a Si dangling bond (backed by two Si and one O) near the interface of SiO2 on Si(001) (model 3), 0.7 Å into the Si from interface 2, total charge 0, reaction: Si-H + HF → Si-F + H2 by HSE06 hybrid DFT (remark: one path at one site in one model; an end point may not be fully relaxed; not checked against measurements) -> forward barrier 1.34 eV
Si dangling bond back-bonded to two O atoms and one Si atom near the SiO2/Si0.75Ge0.25(110) interface (Si0.75Ge0.25 strained to Si), 1.4 Å into the amorphous SiO2 from interface 1, total charge 0, reaction: Si-F + H2O → Si-OH + HF by r²SCAN+rVV10 (remark: one path at one site in one model; an end point may not be fully relaxed; more than one step, with one saddle converged; the reactants have a lower arrangement; not checked against measurements) -> forward barrier 0.55 eV
regular Zn–O bond near the a-Al2O3/ZnO(11-20) interface, 0.1 Å into the ZnO from interface 1, total charge 0, reaction: Zn-O + H2 → Zn-H + H-O by HSE06 hybrid DFT (remark: one path at one site in one model; the reactants have a lower arrangement; not checked against measurements) -> forward barrier 0.16 eV, reaction energy (final less initial state) -0.26 eV
Si dangling bond with one back bond each to Ge, O and Si near the SiO2/Si0.5Ge0.5(001) interface (Si0.5Ge0.5 strained to Si), 0.7 Å into the Si0.5Ge0.5 from interface 2, total charge 0, reaction: Si• + HF → Si-F + H by r2SCAN meta-GGA (remark: one path at one site in one model; the released atom ends up bonded, not free; an end point may not be fully relaxed; the climb out of an intermediate well exceeds this barrier; more than one step, with one saddle converged; the path dips below its start; not checked against measurements) -> forward barrier 0.19 eV
regular Ge-Ge bond near the GeO2/Ge(001) interface (model 2), 0.0 Å into the Ge from interface 1, total charge 0, reaction: Ge-Ge + HF → Ge-F + H-Ge by HSE06 hybrid DFT (remark: one path at one site in one model; may include a change elsewhere in the stack; not checked against measurements) -> forward barrier 1.94 eV
N vacancy near the interface of a SiO2 layer on the polar faces of GaN, 0.7 Å into the GaN from interface 2, the N face, (000-1), of GaN against SiO2, total charge +2, reaction: H in the N vacancy → the vacancy + H on a nearby anion by HSE06 hybrid DFT (remark: one path at one site in one model; may include a change elsewhere in the stack; not checked against measurements) -> forward barrier 1.47 eV, reverse barrier 1.97 eV, reaction energy (final less initial state) -0.49 eV
threefold-coordinated N with a dangling bond (bonded to three Ga) near the Al2SiO5/GaN(0001) interface, 1.0 Å into the GaN from interface 2, the N face, (000-1), of GaN against Al2SiO5, total charge 0, reaction: N-H → bare N + H on a nearby anion by RPBE (remark: one path at one site in one model; not checked against measurements) -> forward barrier 1.79 eV
oxygen vacancy (V_O) close to the interface between amorphous Al2O3 and amorphous SiO2, 0.9 Å into the amorphous SiO2 from interface 1, total charge 0, reaction: Si-Si + a free H atom → Si• + H-Si, or a bridge of H by r²SCAN+rVV10 (remark: one path at one site in one model; the start is hardly a minimum; the reactants have a lower arrangement; not checked against measurements) -> forward barrier 0.00 eV, reaction energy (final less initial state) -0.38 eV
V_O near the SiO2/polar-face 4H-SiC interface (model 3), 0.6 Å into the amorphous SiO2 from interface 2, the C face, (000-1), of 4H-SiC against SiO2, total charge +1, reaction: among the atoms of Si-H-C, a step that breaks C-H and Si-H and forms C-Si and O-H by HSE06 hybrid DFT (remark: one path at one site in one model; a more direct path may be much lower; the reactants have a lower arrangement; not checked against measurements) -> forward barrier 0.65 eV
S vacancy near the interface of amorphous Al2O3 on one-layer MoS2, 1.5 Å into the monolayer MoS2 from interface 1, total charge +2, reaction: H in the S vacancy + H on a nearby anion → the vacancy + H2 by HSE06+D3(BJ) (remark: one path at one site in one model; a lower spin state wasn't relaxed; not checked against measurements) -> forward barrier 0.65 eV
near-interface Ga dangling bond with three As back-bonds at Al2O3/In0.5Ga0.5As(110), 1.2 Å into the In0.5Ga0.5As from interface 1, the upper (110) face of In0.5Ga0.5As against Al2O3, total charge 0, reaction: Ga• + H2 → Ga-H + H by HISS (remark: one path at one site in one model; the released atom ends up bonded, not free; not checked against measurements) -> forward barrier 0.85 eV
regular Si-O bond near the interface of monoclinic HfO2(001) on amorphous SiO2, 0.6 Å into the amorphous SiO2 from interface 1, total charge 0, reaction: Si-O + a free H atom → Si• + H-O by HSE06 hybrid DFT (remark: one path at one site in one model; the bonds that change differ from those named; the path may cross electronic states; not checked against measurements) -> forward barrier 0.58 eV, reverse barrier 0.53 eV